Calculated properties

At the optB88-vdW//r2SCAN+rVV10 level, the reaction [C4H10O3P]H* + Hf(OtBu)4 → [C4H10O3P]Hf(OtBu)3* + tBuOH (Hf(OtBu)4 = tetrakis(tert-butoxo)hafnium) at a full inhibitor layer of butylphosphonic acid (bound by BuPO3H2 → PC4H10O3* + ½ H2; 5.7 per nm²) on Ru (0001), bare (simulation cell cross-section 1.57 nm²) (remark: not checked against measurements; from a constrained structure, not a true saddle; its electronic state is in doubt; the reference layer relaxed to a lower form) shows a transition-state energy (relative to the separated reactants) of 3.92 eV and an activation barrier (from the adsorbed state) of 5.02 eV. At the rev-vdW-DF2//r2SCAN+rVV10 level, the reaction Ru(tmm)(CO)3 → Ru(tmm)(CO)2* + CO (Ru(tmm)(CO)3 = tricarbonyl(trimethylenemethane)ruthenium) at a full inhibitor layer of butanethiol (bound by BuSH + OH* → C4H9S* + H2O; 3.1 per nm²) on a-Ta2O5 with a surface OH coverage of 4.7 per nm² (simulation cell cross-section 1.27 nm²) (remark: not checked against measurements; from a constrained structure, not a true saddle; one patch of a glass that a learned potential made; the slab has a lower form) shows a transition-state energy (relative to the separated reactants) of 1.20 eV, an activation barrier (from the adsorbed state) of 1.76 eV and a shift of the transition-state energy by the inhibitor (inhibited less uninhibited surface, each at its best site) of 0.32 eV. According to RPBE//r2SCAN+rVV10, the reaction O-Sn(NMe2)3* + H → O-Sn(NMe2)2* + HNMe2 (ligand's removal by a hydrogen atom; following O-H* + Sn(NMe2)4 → O-Sn(NMe2)3* + HNMe2; the grafted Sn is bonded to one O of the surface) on low-cristobalite SiO2(101) with 4.9 single silanol groups per square nanometre (periodic surface cell, 1.63 nm²) (remark: not checked against measurements; a barrierless path may exist; a lower path may exist) has a transition-state energy (relative to the separated reactants) of 0.09 eV and a reverse barrier (from the adsorbed products) of 2.59 eV. At the r2SCAN+rVV10 level, the reaction Ru(dmbd)(CO)3 → Ru(CO)3* + dmbd* (Ru(dmbd)(CO)3 = tricarbonyl(2,3-dimethylbutadiene)ruthenium) at a full inhibitor layer of ethanol (bound by EtOH → C2H5O* + ½ H2; 6.7 per nm²) on bare TiN(100) (1.78 nm² cell) (remark: not checked against measurements; from a constrained structure, not a true saddle) shows a transition-state energy (relative to the separated reactants) of 3.90 eV, an activation barrier (from the adsorbed state) of 4.34 eV and a shift of the transition-state energy by the inhibitor (inhibited less uninhibited surface, each at its best site) of 4.96 eV.